compound & space group & case & functional & remark & result \\
\hline
hexagonal NiLaSb & P6₃/mmc & - & PET-OMat-S (machine-learned potential) & - & formation energy from the elements -0.88 eV/atom \\
monoclinic Mg₆Te₅Se & C2/m & -3.6% [010] uniaxial strain & HSE06 hybrid DFT & - & theoretical Eg^dir 1.383 eV; mh* (harmonic average over directions) 0.320 m_0; total energy per atom referenced to zero strain 9.463 meV atom⁻¹; uniaxial tensile stress (negative in compression) -3.428 GPa \\
monoclinic NbZr₅C₅ & C2/m & +0.75% [001] uniaxial strain & PET-OMAD-S (machine-learned potential) & - & total energy per atom referenced to zero strain 0.639 meV atom⁻¹; uniaxial tensile stress (negative in compression) 2.041 GPa \\
LuCdSn2 & P4/nmm & - & r2SCAN+rVV10+SOC & doubtful: it includes the strain energy of another functional's geometry & formation energy from the elements -0.42 eV/atom \\
P & I4/mmm & - & DFT-LDA & doubtful & average electron speed at the Fermi level 13.22 10⁵ m/s \\
orthorhombic Ca₃BaTe₄ & Cmmm & - & HSE06 hybrid DFT & - & compression modulus 37 GPa \\
cubic Al₄ZnY & F-43m & - & SevenNet-0 (machine-learned potential) & - & formation energy from the elements -0.23 eV/atom \\
C20H18 & C2 & - & rVV10 & without LO-TO splitting & highest-frequency Γ mode without LO–TO splitting 3106 cm⁻¹ \\